According to PBEsol, a nanosheet of WMoS₃Se (remark: doubtful) has a VBM depth below vacuum of 5.5 eV. According to RS-DDH, InVO₄-I has a calculated width of the largest electronic gap close to EF of 5.533 eV and a calculated gap between the highest occupied and lowest unoccupied levels of 5.533 eV. According to r2SCAN+rVV10, La2PdPtGa4Al8 (space group I4/mmm) has a density of states within about 0.4 eV of the Fermi energy of 0.206 states/eV per atom. At the PBEsol level, a neutral P-on-Au antisite defect (P_Au) in SrAuP (space group I4̄m2) (30-atom cell, from the pure elements) shows an E_form of 0.6 eV.